Calculated properties

We ran DFT-r2SCAN on the 11 O atoms (those within 4 Å of the defect) at an O vacancy (charge 0; the missing O was bonded to 2 In, 1 Ga and 1 Zn; nearest metals Ga at 1.6 Å, In at 1.9 Å, Zn at 2.0 Å, In at 2.3 Å and In at 3.6 Å) in amorphous InGaZnO4 (cooled at 270 K/ps) (remark: not checked against measurements; a learned potential made the glass) and found that its mean O 1s binding energy shift in the initial-state approximation, relative to the same atoms without the defect is 0.09 eV.

When the reaction BF3(OH2)(g) + e⁻ → BF3⁺(g) + H2O(g) + 2e⁻ is calculated with PBE0-D3(BJ)//ωB97X-D3(BJ) (remark: not checked against measurements), the thermodynamic threshold energy at 0 K is 15.38 eV.

When the reaction O-AlMeCl* + H2O → O-AlCl(OH)* + CH4 (co-reactant's ligand exchange; following O-H* + AlMe2Cl → O-AlMeCl* + CH4; the grafted Al is bonded to one O and one OH of the surface) on α-cristobalite SiO2(101) with 4.9 single silanols per nm² (1.63 nm² cell) is calculated with transition-state theory on ωB97M-V//r2SCAN+rVV10 with a CCSD(T) cluster correction (remark: r2SCAN+rVV10 missed its lab check on barriers), the log₁₀ of the first-order rate constant for reaction from the adsorbed state, in s⁻¹, at 400 °C is 2.7.

We ran DD-r2SCAN on Zr on Si's site in diamond cubic Si (Fd-3m) (in its lowest form at each charge) and found that its lowest principal elastic dipole moment at charge 0 (positive sign: defect expands the lattice) is -7.4 eV, its median of the three elastic dipole tensor eigenvalues for the defect with charge 0 (positive when the crystal tends to expand) is 10.0 eV and its largest eigenvalue of the defect force-dipole tensor at charge 0 (positive when the defect expands the lattice) is 10.0 eV.

We ran harmonic transition-state theory on rev-vdW-DF2 on the reaction Ti(N(CH3)2)(NH3)(Cp)* → Ti(HN(CH3)2)(NH2)(Cp)* on N/Ti-terminated TiN(100) (remark: this method missed its lab check on barriers; further bonds break past the saddle) and found that its base-10 logarithm of the forward reaction rate constant in s⁻¹ at 200 °C is 2.6, its base-10 logarithm of the forward reaction rate constant in s⁻¹ at 300 °C is 4.3, its base-10 logarithm of the forward reaction rate constant in s⁻¹ at 400 °C is 5.5 and its log10 of the reverse rate coefficient in s⁻¹ at 300 °C is 4.5.

We ran rev-vdW-DF2 on the H adatom defect in free-standing monolayer GaS and found that its stable charge state at midgap Fermi level is 1 e.

When Na_Si in Ti5Si3 (P6_3/mcm) is calculated with RPBE on r2SCAN geometries (remark: not checked against measurements), the Na impurity formation energy, referenced to bulk Na and bulk Si is 5.52 eV.

When gaseous SnMe2(OH) (name: hydroxodimethyltin) is calculated with ωB97M-V//ωB97X-D3(BJ), the proportion of Sn 5p character in the vertically ionised molecular orbital is 47 %, the proportion of Sn 5s character in the vertically ionised molecular orbital is 18 %, the proportion of C 2p character in the vertically ionised molecular orbital is 15 %, the proportion of O 2p character in the vertically ionised molecular orbital is 10 %, the proportion of H 1s character in the vertically ionised molecular orbital is 4 % and the hole-orbital weight outside the occupied free-atom shells (vertical ionization) is 4 %.

We ran DFT-HSE06 on a-In-Zn-O (In:Zn = 1:2) containing an H_i defect (mean over 6 sites with 1 In + 2 Zn around the site, Fermi level at the conduction band minimum, against ½H2) (remark: a learned potential made the glass; not checked against measurements; some of its traps are shallow in r2SCAN, and may ionise in a larger cell) and found that its defect formation energy for q = -1, with only the hydride counted at q = -1 is 1.30 eV.

We ran detailed balance with unit sticking on r2SCAN+rVV10//rev-vdW-DF2 on SiH2F2 on the Mo/Si-terminated (110) surface of tetragonal MoSi2 (remark: the same calculation in rev-vdW-DF2 missed its lab check on binding energies) and found that its log₁₀ of the desorption rate coefficient in s⁻¹ at 200 °C is 1.2, its log₁₀ of the desorption rate coefficient in s⁻¹ at 300 °C is 3.8 and its log₁₀ of the desorption rate coefficient in s⁻¹ at 400 °C is 5.7.

When the etch step (*Ge)2(*GeH)GeH + H2O(g) + H2O(g) → (*Ge)2(*GeH)Ge(OH) + H2(g) + H2O(g) (H2O replacing H, with a second H2O as the proton's relay) on germanium (100) surface in the 2×1 reconstruction with one hydrogen atom at each end of every dimer (cell area 1.28 nm²) is calculated with HSE06-D3(BJ)//r2SCAN+rVV10 (remark: its k-points omit Γ, so the gap may be too wide), the position of the slab's lowest empty electronic level after the step and loss of any gaseous product (vacuum level set to zero) is -3.38 eV.

When a Si atom (bonded to N and 3 C) of intact adsorbed SiMe3(NMe2) on bare (-111) surface of monoclinic ZrO2 (adsorption density 0.75 nm⁻²) is calculated with r2SCAN ΔSCF on r2SCAN+rVV10 geometries (remark: not checked against measurements), the EB(Si 2p3/2) − EB(Si 2p3/2, Si bonded to N and 3 C in SiMe3(NMe2) gas) is 0.26 eV, the initial-state part of the Si 2p3/2 shift (relative to Si bonded to N and 3 C in gaseous SiMe3(NMe2)) is 1.31 eV and the final-state (screening) part of the Si 2p3/2 shift (relative to Si bonded to N and 3 C in gaseous SiMe3(NMe2)) is -1.05 eV.